First-principles data

| compound | symmetry | system | functional | remark | result | experiment |
|---|---|---|---|---|---|---|
| orthorhombic CaTiO3 | - | - | r2SCANh | - | calculated band gap 3.68 eV | band gap = 3.6 eV (orthorhombic) |
| MnFe3O5 | Cmcm | - | r2SCAN+U | the magnetic order is undecided | max. atomic moment 4.15 μ_B; Js 0.00 T; energy of the lowest non-ferromagnetic order relative to the ferromagnetic state -111 meV per magnetic atom | - |
| (010)-oriented GdNi surface | Cmcm, orthorhombic | - | r²SCAN | - | work function φ 2.71 eV | - |
| ordered AgIn0.5Al0.5Te2 | I-4, tetragonal | - | rev-vdW-DF2 | - | calculated band gap 0.48 eV | - |
| Nb4W5 | I4/mmm, tetragonal | - | r²SCAN | - | density 14.28 g cm⁻³; ΔE vs. competing phases 19 meV/atom; cohesive energy of the solid 7.33 eV/atom; DOS at EF 0.52 per eV per atom | - |
| Ni2V4O9 | Cc, monoclinic | - | HSE06, of the electrons alone, at long wavelengths | - | optical refractive index 2.468; refractive index anisotropy (Δn) 0.096 | - |
| Y2ScN3 | Immm | - | HSE06 | - | mean atomic volume 13.5 Å³/atom | - |
| Mg2ZrO4 | C2/m, monoclinic | - | Boltzmann equation in r2SCAN | - | off-diagonal fraction κOD/κL at 300 K (BTE, r2SCAN) 2.78 %; ratio of maximum to minimum directional lattice thermal conductivity at 300 K from the Boltzmann transport equation with the r2SCAN functional 1.93; lowest directional κL at 300 K (r2SCAN, phonon BTE) 8.69 W/m·K; mean phonon Γ/ω at 300 K (r2SCAN BTE) 2.11 %; r2SCAN direction-averaged lattice thermal conductivity κL at 300 K 13.2 W/m·K | - |
| InGeTe3 | P-31m, trigonal | - | vdW-DF-cx | - | calculated band gap 0.15 eV | - |
| Pd2SbTe | P-6m2, hexagonal | wavelength: 633, thickness: 10 | r²SCAN | - | b* (yellowness/blueness) 4; CIELAB chroma 4; solar-weighted absorptance of a planar surface 29 %; visible light transmission (VLT) at 10 nm film thickness 31 %; bandwidth of hyperbolic dispersion 0.00 eV; reflectance contrast between polarisations at 633 nm 8 points | - |
| InSbF6 | R-3 | (10-11) surface | r2SCAN+rVV10 | - | surface formation energy 0.08 J/m^2 | - |
| VO2(M) | - | - | r2SCAN+U | - | E_form -2.46 eV/atom | formation enthalpy = -738 kJ/mol (298 K) |
| CaBe2Ge2-type SrPd2Sb2 | - | - | r²SCAN | - | E_form -0.83 eV/atom | - |
| HoBiS3 | R3c | (01-12) surface | r²SCAN | - | surface formation energy 0.42 J/m^2 | - |
| LuBiO3 | R3c, rhombohedral | - | PBEsol, with HSE06's band energies | - | absolute value of the Seebeck coefficient S at n = 10¹⁸ cm⁻³ (n-type, same model) 510 μV K⁻¹; m*_DOS (electrons, HSE06 bands) 2.03 mₑ | - |
| Ta2Mo2C3 | R-3m, rhombohedral | - | r²SCAN | - | shear modulus 144 GPa; Young's modulus 372 GPa | - |